Q: What does PBEsol give for substitutional molybdenum on the silicon site in tetragonal zinc silicate (Zn$_{2}$SiO$_{4}$) (I$\bar{4}$2d) (1 in 6) (remark: doubtful: the moment doesn't fit the electron count, so bands are partly filled on this k-mesh)?
A: The net spin moment of the cell is 1.778 μB and the largest spin moment on one atom is 0.927 μB.

Q: What does r2SCAN give for substitutional iron on the vanadium site in ilmenite-type CuVO$_{3}$ (R$\bar{3}$) (1 in 8)?
A: The net spin moment of the cell is 3 μB and the largest spin moment on one atom is 3.821 μB.

Q: What does BEEF-vdW give for Pb substituting for In (site 2 of 6) in In6AlP7 (R3m) (1 in 18) (remark: doubtful)?
A: The net spin moment of the cell is 0.249 μB and the largest spin moment on one atom is 0.028 μB.

Q: What does LDA give for a neutral Br vacancy in Al2S2ClBr (Cm) (36-atom cell)?
A: The net spin moment of the cell is 1 μB and the largest spin moment on one atom is 0.226 μB.

Task: estimate the LDA result for a neutral P vacancy (site 4 of 6) in InGa4BP6 (P1) (24-atom cell) (remark: doubtful).
Answer: net spin moment of the cell 0.000 μB and largest spin moment on one atom 0.000 μB

Task: estimate the TASK result for a neutral magnesium monovacancy (site 2 of 2) in tetragonal MgZnO$_{2}$ (P$\bar{4}$2$_{1}$m) (32-atom cell).
Answer: net spin moment of the cell 1.987 μB and largest spin moment on one atom 0.418 μB

Task: estimate the N12 result for substitutional vanadium on the molybdenum site (site 1 of 3) in trigonal WMo$_{3}$SSe$_{7}$ (P3m1) (1 in 12) (remark: doubtful: the moment doesn't fit the electron count, so bands are partly filled on this k-mesh).
Answer: net spin moment of the cell 0.750 μB and largest spin moment on one atom 0.287 μB

Q: What does WC give for a neutral Sr-on-Tl antisite (site 2 of 2) in BaSrTl2I6 (R3) (30-atom cell)?
A: The net spin moment of the cell is 1 μB and the largest spin moment on one atom is 0.105 μB.

Q: What does r2SCAN give for substitutional chlorine on the oxygen site (2-fold site) in orthorhombic SrV$_{3}$O$_{7}$ (Pmmn) (1 in 28)?
A: The net spin moment of the cell is 13 μB and the largest spin moment on one atom is 1.595 μB.

Q: What does PBEsol give for a neutral cerium antisite on the aluminum site in hexagonal CeIrAlH$_{2}$ (P6$_{3}$/mmc) (30-atom cell) (remark: doubtful)?
A: The net spin moment of the cell is 0.000 μB.

Q: What does HLE17 give for substitutional selenium on the copper site in cubic copper(I) tetracyanoborate (CuBC$_{4}$N$_{4}$) (P$\bar{4}$3m) (1 in 4)?
A: The net spin moment of the cell is 1 μB and the largest spin moment on one atom is 0.565 μB.

Q: What does r2SCAN+D3(BJ) give for a neutral H vacancy in Cu2PtC6N8H6 (P-3m1) (69-atom cell)?
A: The net spin moment of the cell is 1 μB and the largest spin moment on one atom is 0.417 μB.